Calculated properties

Compound; Case; Functional; Remark; Log10 of the net rate per site in s⁻¹, ignoring competing reactions (150 °C); Log10 of the net rate per site in s⁻¹, ignoring competing reactions (250 °C); Log10 of the net rate per site in s⁻¹, ignoring competing reactions (350 °C); Log10 of the net rate per site in s⁻¹, ignoring competing reactions (450 °C)
bare (100) face of TiN; "reaction HexSH → C6H13S* + H* (by S-H scission, on the surface's metal atoms; HexSH = hexanethiol), A = 1.16 nm², P = 10 Pa"; transition-state theory on optB88-vdW//r2SCAN+rVV10; "r2SCAN+rVV10 missed its lab check on sticking probabilities; a structure isn't fully relaxed; assumes that the H is carried off; crowded by its periodic images; with estimated vibrations"; 4.4; 4.3; 4.1; 3.5